First-principles data

* cinnabar-type HgO: r²SCAN+rVV10 C11 67.0 GPa, C12 31.0 GPa, C13 36.7 GPa, C33 78.4 GPa, C44 16.5 GPa, C14 5.7 GPa
* SrZn2O3 (space group #71): DFT-r2SCAN C44 86.3 GPa, C55 42.0 GPa, C66 65.0 GPa